Formula, Symmetry, System, Method, Remark, Work function [eV]
Pt₂ZnGe₂ (0001), P3̄m1, slab thickness = 10.3 Å, PBEsol, doubtful, 4.65
La₄AuAg₂Ga (101̄0), R3̄m, slab thickness = 7.6 Å, HSE06, -, 2.91
SrPdSb, P63/mmc, "(11-20) surface, 9.0 Å film", r2SCAN, -, 4.02
Mn₂Pd₃Au₆ (100), C2/m, slab thickness = 8.6 Å, WC, -, 4.74
Ca2Zn3, Immm, "(100) surface, 6.6 Å film", BEEF-vdW, -, 3.21
SrAuCuSi₂ (100), I4̄m2, slab thickness = 6.4 Å, PBEsol, -, 3.92
Co₂Pt (100), Pnma, slab thickness = 5.1 Å, PBEsol, -, 4.84
Ni₈Cu₃ (100), C2/m, slab thickness = 7.5 Å, HSE06, doubtful, 4.26
Lu₂Ni₂In, -, "(100) film, thickness of about 7 Å, with substitution of the outermost Lu by La", HSE06, -, 2.34
HfTiInN (101̄0), P3̄m1, slab thickness = 8.2 Å, BEEF-vdW, -, 3.95
Pt₆Ni₅Al (100), C2/m, slab thickness = 12.9 Å, HSE12, doubtful, 4.73
Sc₂ZnN (110), Cmcm, slab thickness = 9.3 Å, HSE06, -, 2.70
Y₂Sb, -, "(001) film, thickness of about 8 Å, with substitution of the outermost Y by Sc", HSE12s, -, 2.86
CaMgAu₄In₂ (112̄0), R3̄m, slab thickness = 9.5 Å, r2SCAN, -, 4.07
ScRh₂Si (100), I4/mmm, slab thickness = 6.2 Å, PBEsol, -, 4.15
ordered InSbS₁.₅Te₁.₅, Pm, "sheet, layer number N = 1", rev-vdW-DF2, doubtful, 5.37